Calculated properties

Task: estimate the DFT-r2SCAN result for the (11-20) surface of Ba2N [R-3m] (9.9 Å film) (remark: doubtful: it includes the strain energy of another functional's geometry).
Answer: surface energy 0.33 J/m2

Task: estimate the DFT (LDA) result for the (110) surface of Heusler LiPd2Ge [Fm-3m] (8.5 Å film) (remark: doubtful: it includes the strain energy of another functional's geometry).
Answer: surface energy 1.12 J/m2

Q: What does MACE-MPA-0 (machine-learned potential) give for MnFe (110) [Pm$\bar{3}$m, No. 221] (5.8 Å thick)?
A: The surface energy is 2.46 J/m2.

Task: estimate the DFT-PBE result for NiPd (11$\bar{2}$0) [R$\bar{3}$m, No. 166] (7.9 Å thick) (remark: doubtful: it includes the strain energy of another functional's geometry).
Answer: surface energy 1.67 J/m2

Task: estimate the DFT-PBEsol result for PtNiGe$_2$ (100) [Pmn2$_1$, No. 31] (5.4 Å thick).
Answer: surface energy 1.52 J/m2

Task: estimate the MACE-MPA-0 (machine-learned potential) result for the (100) surface of PtPdGeSi [Pmn21] (7.1 Å film).
Answer: surface energy 1.22 J/m2

Q: What does DFT-PBEsol give for the (100) surface of TiSi [Cmmm] (12.7 Å film)?
A: The surface energy is 1.73 J/m2.

Q: What does PBE+D3(BJ) give for the (11-20) surface of GaAlO3 [R3c] (7.3 Å film) (remark: doubtful: it includes the strain energy of another functional's geometry)?
A: The surface energy is 2.05 J/m2.

Q: What does PET-MAD-S 1.6 (machine-learned potential) give for the (11-20) surface of BiSb [R3m] (6.7 Å film)?
A: The surface energy is 0.58 J/m2.

Task: estimate the DFT (LDA) result for Co$_2$GaAl (110) [P4/mmm, No. 123] (8.1 Å thick) (remark: doubtful: it includes the strain energy of another functional's geometry).
Answer: surface energy 2.36 J/m2

Q: What does SevenNet-l3i5 (machine-learned potential) give for Ta$_2$NbSi$_6$ (001) [C222, No. 21] (13.1 Å thick)?
A: The surface energy is 1.74 J/m2.

Task: estimate the DFT-PBEsol result for zincblende gallium phosphide (110) (11.7 Å thick).
Answer: surface energy 0.87 J/m2
Measurements on it find a surface energy of 1.9 J/m² (zinc-blende, (110) face).